First-principles data

KAcTiS4 (P21/m) by r²SCAN+rVV10 => S 3p orbital occupancy per atom 4.7, normalized first moment of the occupied S 3p projected density of states about the VBM -1.58 eV
TaNb12In3 (Pmmm) by DFT-r2SCAN => cell volume per atom 19 Å3/atom
InGaSnO5 (P2/m) by r²SCAN shifted to the HSE06 gap => index of refraction at 589 nm along a principal axis tilted 38° from a 1.89, index of refraction at 589 nm for light polarized 48° from the c-axis 1.90, refractive index along the b axis at 589 nm 1.95
Al2Pt4MnMg (No. 166) by DFT-r2SCAN => volume-normalised absorption cross-section of a small spherical particle in water over 400–700 nm 26 μm²/μm³, volume-normalised absorption cross-section of a small spherical particle in water over 700–1350 nm 4.6 μm²/μm³
Zn2Au8Y (No. 12) by DFT-r2SCAN => Y-site V_zz -2.15 ×10²¹ V/m², EFG asymmetry parameter η at the Y site 0.21, Zn-site V_zz 2.26 ×10²¹ V/m², EFG asymmetry parameter η at the Zn site 0.17, Zn quadrupolar coupling constant C_Q (absolute value) 6.66 MHz, highest nuclear quadrupole resonance frequency of zinc 1.99 MHz
RbSbTeO6 (No. 149) by DFT-r2SCAN => Pugh ratio (K/G) 2.05, longitudinal acoustic velocity 4.48 km s⁻¹, transverse acoustic velocity 2.43 km s⁻¹, Debye sound velocity v_D 2.72 km s⁻¹, characteristic Debye temperature Θ 315 K, minimum lattice contribution to the thermal conductivity 0.79 W/mK
In5AgSc6 (No. 10) by DFT-r2SCAN => mean Bader basin volume V_Bader of Sc 13.3 Å3, mean Bader basin volume V_Bader of Ag 27.4 Å3, mean Bader basin volume V_Bader of In 31.3 Å3
BiAcOS2 (No. 129) by DFT-r2SCAN => in-plane (ab) hole effective mass 0.70 m_0, c-axis hole effective mass 23 m_0
ZnAu3La2Ge4 (No. 115) by DFT-r2SCAN => formation energy per atom -0.6 eV/atom
Ga2PdBa8 (No. 12) by DFT-r2SCAN => Ba–Ga nearest-neighbor distance 3.40 Å, Ba–Pd nearest-neighbor distance 3.41 Å
AuSO4 (No. 15) by DFT-r2SCAN => total magnetic moment per atom 0.0 μB per atom
TcOCl4 (No. 14) by r²SCAN+rVV10 => cell volume per atom 23 Å3/atom
PdMoTi6 (No. 139) by DFT-r2SCAN => CIE L* 80, CIE 1976 a* coordinate -1, yellowness (b*) 1, chroma C* 2
Ca2AuSn2 (C2/m) by DFT-r2SCAN => Bader partial charge averaged over Ca sites 1.39 e, Bader partial charge averaged over Au sites -1.30 e, Bader partial charge averaged over Sn sites -0.74 e
SO2 (No. 41) by r²SCAN+rVV10 => energy above the hull (EAH) 0.0 meV atom⁻¹, E_coh 3.99 eV/atom, volumetric mass density 2.09 g/cm3; vs expt.: SO2 (phase not stated): density = 1.928 g/cm³ (82 K)
CrMoTe4 (P1) by r²SCAN+rVV10 => elastic stiffness constant C44 19.3 GPa, elastic stiffness constant C55 21.0 GPa, elastic stiffness constant C66 13.8 GPa, elastic stiffness constant C14 -3.3 GPa, elastic stiffness constant C15 5.2 GPa, elastic stiffness constant C16 -5.8 GPa
Sc3GeC (No. 221) by DFT-r2SCAN => C 2p orbital occupancy per atom 3.5, C 2p-band center vs. E_F (occupied states) -3.10 eV
Mn5As4 (No. 87) by DFT-r2SCAN => bulk modulus K 43 GPa
ordered Hf0.5Zr0.5S3 (No. 6) by r²SCAN+rVV10 => Bader partial charge averaged over Hf sites 2.19 e, Bader partial charge averaged over Zr sites 2.11 e, Bader partial charge averaged over S sites -0.72 e
ordered USe0.5S0.5 (No. 166) by DFT-r2SCAN => S 3p-band center vs. E_F (occupied states) -5.09 eV
ZnMnCrS4 (Imma) by DFT-r2SCAN => formation energy per atom -1.0 eV/atom
Pu3CrTl2O12 (No. 12) by DFT-r2SCAN => conduction-band effective mass 2.90 m_0
IrNi4Nb (No. 216) by DFT-r2SCAN => cell volume per atom 12 Å3/atom
Mo5W6V (No. 71) by DFT-r2SCAN => V–W nearest-neighbor distance 2.71 Å, W–Mo nearest-neighbor distance 2.71 Å